DFT results

Compound & Space group & System & Method & Remark & Result \\
\hline
alpha-quartz SiO2 & P3221 & Zr on Si's site next to interstitial Cu, charge 0, spin 1/2, about C1 symmetry, nucleus: O with 1 Si at 1.59 Å and 1 Zr at 1.94 Å, 4.05 Å from the atom with the most spin & DD-PBE0 on HSE06 geometries & this charge is never the stable one & isotropic hyperfine parameter a for ¹⁷O -13.4 MHz; anisotropic ¹⁷O hyperfine coupling constant b (A∥ = a + 2b) -0.84 MHz; ¹⁷O nuclear quadrupole coupling e²Qq/h -2.76 MHz; Voronoi spin population of the atom 0.008 electrons \\
monoclinic HfO2 & P21/c & N on O's site next to Ti on Hf's site, charge 0, spin 1/2, on the O site with 3 Hf at a mean 2.08 Å, about C1 symmetry, nucleus: O with 1 Ti at 1.87 Å and 2 Hf at 2.12 to 2.19 Å, 2.65 Å from the atom with the most spin & r2SCAN on HSE06 geometries & this charge is never the stable one; in a test radical the isotropic part was over 25% off the all-electron value & isotropic hyperfine parameter a for ¹⁷O -16.9 MHz; anisotropic ¹⁷O hyperfine coupling constant b (A∥ = a + 2b) -10.5 MHz \\